Computed values

Calculations on O substituting for N in γ-Ge3N4 (Fd-3m) (1 in 16) with TPSS (remark: doubtful: it includes the strain energy of another functional's geometry) yield a substitution energy of -1.4 eV.

With DFT (PBEsol), we obtain for ilmenite-type SnCaO3 (remark: doubtful) a hole mass (harmonic mean over directions) of 2.166 m_e.

With DFT (r2SCAN), we obtain for a Ru atom occupying a Ni lattice site in NiPdCoSi6 (P3m1) (1 in 4) a substitution energy of -0.2 eV.

With DFT (PBE), we obtain for a S atom occupying a Se lattice site (next to 1 Hf and 2 Ta) in a sheet of PtTaHfSe6 (1 in 18) a substitution energy of -0.4 eV.

Calculations on TiNbO4 (I-4m2) with DFT (PBE) yield a net moment of 0.1 μB per atom.

Calculations on ZrHfC2(11-20) surface (P-6m2) (6.7 Å film) with DFT (PBEsol) yield a mean distance to the nearest neighbour of 2.072 Å, a distance between the film's outermost nuclei of 4.957 Å and a shortest distance between two atoms of 1.540 Å.

With DFT (PBE), we obtain for Eu substituting for In in wurtzite InN (P63mc) (25% Eu) a net spin moment of the cell of 6 μB and a largest spin moment on one atom of 6.106 μB.

With DFT (PBE), we obtain for AlNi (R-3m) a density of states within about 0.2 eV of the Fermi level of 0.405 states/eV per atom and a mean Fermi velocity of 6.276 10⁵ m/s.

With DFT (LDA), we obtain for the (010) surface of NbWCN (Cm) (8.7 Å film) a work function of 4.5 eV.

With PET-OMAD-S (machine-learned potential), we obtain for Ta6S6AsSe5 (Cm) (far pair) (remark: doubtful: it includes the strain energy of another functional's geometry) an interaction energy of the pair (negative for attraction) of -0.053 eV.

With DFT (r2SCAN), we obtain for Cd substituting for Bi (site 1 of 2) in ScBi2AlO6 (R3) (25% Cd) a net spin moment of the cell of 1 μB and a largest spin moment on one atom of 0.206 μB.

Calculations on RuWTa2 (P4/mmm) with DFT (PBEsol) (remark: without LO-TO splitting) yield a top optical phonon of 209 cm⁻¹.

Calculations on the (010) surface of HfZrO4 (P21/m) (7.2 Å film) with DFT (LDA) yield an ionization potential of 6.2 eV.

Calculations on the (010) surface of CdCrTe2 (R3m) (4.5 Å film) with DFT (PBEsol) yield an ionization potential of 4.2 eV.

Calculations on GeSi7(010) surface (Cmm2) (19.0 Å film, hydrogen-capped) with DFT (PBE) yield an ionization potential of 4.4 eV.

With DFT (LDA), we obtain for an In atom occupying a Zn lattice site in ZnMg2O3 (P2/m) (25% In) a theoretical widest gap near the Fermi level of 2.188 eV and a theoretical gap between filled and empty levels of 0.000 eV.